First-principles data

## Au5Cr (C2/m)
DFT (PBEsol) results
average volume per atom: 16.6 A^3/atom